With r2SCAN on HSE06 geometries, we obtain for the carbon-platinum pair (C_{Si}–Pt_{Si}) in diamond cubic Si (charge -1, spin 1/2, about Cs symmetry, nucleus: Si with 4 Si at 2.35 to 2.37 Å, 6.02 Å from the atom with the most spin, mean of 2 alike) (remark: the isotropic part lacks core polarization) an isotropic ²⁹Si hyperfine parameter A_iso of -35.6 MHz and a b(²⁹Si) (A∥ = a + 2b) of -3.75 MHz.